## monoclinic LiNbO3 in C2/m, monoclinic
GGA-PBEsol results
energy per atom referenced to the R3c structure: 49.48 meV per atom

## tetragonal AlBiO3 in P4mm, tetragonal
GGA-PBE results
remark: doubtful: it includes the strain energy of another functional's geometry
energy per atom referenced to the R3c structure: -5.66 meV per atom